| Compound | Symmetry | Method | Remark | E_f [eV/atom] |
|---|---|---|---|---|
| SrPdSb | P-6m2 | DFT-LDA | - | -0.93 |
| AgAuIn2 | P-3m1 | rSCAN | - | -0.14 |
| SrNiRuGe2 | I-4m2 | AM05 | - | -0.49 |
| copper tantalum sulfide (Cu3TaS4) | P-43m | optB88-vdW | - | -0.67 |
| Mg3ZrRh4 | R-3m | SCAN | doubtful: it includes the strain energy of another functional's geometry | -0.78 |
| BaRuIrAs2 | I-4m2 | r²SCAN+SOC | - | -0.81 |
| CsRb2Br3 | P-3m1 | DFT-LDA | doubtful: it includes the strain energy of another functional's geometry | -1.97 |
| Hf2Sn2Se5S3 | Cm | r²SCAN+D3(BJ) | - | -1.09 |